O vacancy with added H near the interface of orthorhombic Hf0.5Zr0.5O2(100) on amorphous SiO2, orthorhombic Hf₀.₅Zr₀.₅O₂ side, distance to interface 1 = 0.7 Å / r2SCAN meta-GGA (remark: one site in one model; a metastable level in HSE06; the passivant doesn't stay bonded at the defect; includes a wider rearrangement of the stack; its depth differs with its charge; the same calculation in HSE06 missed its lab check) / trap level E_t(+3/+2) referenced to E_V of orthorhombic Hf₀.₅Zr₀.₅O₂: 4.23 eV